| Compound | Space group | Case | Method | Remark | Result |
|---|---|---|---|---|---|
| BaSrZnP2 | Cmc21 | - | r2SCAN and r2SCAN+rVV10 | - | largest component of the Pockels tensor 2.00 pm/V; largest EO figure of merit n³r 52.4 pm/V; largest n³r divided by the dielectric constant along the field 2.82 pm/V |
| Pt5AgSi | #123 | - | r²SCAN | - | average vibrational frequency of the platinum atoms 105 cm^-1; average vibrational frequency of the silver atoms 145 cm^-1; average vibrational frequency of the silicon atoms 324 cm^-1 |
| ZnAl2TeSe3 | #1 | - | r²SCAN | - | refractive index n for polarisation along θ = 65° from z, φ = 41° from x 2.465; refractive index n for polarisation along θ = 67° from z, φ = −61° from x 2.479; refractive index n for polarisation along θ = 35° from z, φ = 172° from x 2.488 |
| Ca3AlN3 | #14 | temp. 600 K | r²SCAN | - | median mean free path of heat carriers 8.3 nm; median v_g (heat carriers) 3.5 km/s; median lifetime of heat-carrying phonons 1.8 ps |
| 2H-CuScO2 | P63/mmc | - | r²SCAN | - | average on-site force constant of Cu 171 N/m; average on-site force constant of Sc 236 N/m; average on-site force constant of O 218 N/m |
| CuScZrSe4 | #74 | - | r2SCAN with spin–orbit coupling | The undoped crystal's own electrons and holes change the coefficient by 10 μV/K or more up to 10¹⁹ per cm³ at 300 K, up to 10²⁰ at 600 K and up to 10²⁰ at 900 K, and the second set's often at heavier doping and lower temperature too. Those values, of which some even have their sign reversed, hang on the overlap, and on giving electrons and holes the same relaxation time. r2SCAN can close a real gap. HSE06 gives these bands a gap of 0.31 eV | intrinsic σ/τ at 300 K 1.5 ×10¹⁸ per Ω m s; intrinsic σ/τ at 600 K 3.3 ×10¹⁸ per Ω m s; intrinsic σ/τ at 900 K 5.7 ×10¹⁸ per Ω m s |
| Mg2Ga2Se3S2 | #164 | - | r2SCAN+rVV10 | - | ω_max 454 cm^-1; average phonon wavenumber 194 cm^-1; Debye temperature from the first moment of the phonon density of states 373 K; largest gap in the phonon spectrum 73 cm^-1; zero-point energy 36.2 meV atom⁻¹; specific heat at constant volume at 298 K 0.421 J/g·K |
| Sr2ZrIrO6 | #87 | - | r²SCAN | has imaginary modes; without LO-TO splitting | highest phonon wavenumber at q = 0 (without LO–TO splitting) 817 cm^-1 |